Calculated properties

Nb2C [P-3m1] | r2SCAN | resistivity times mean free path, ρλ (along c): 22.98 10⁻¹⁶ Ω m²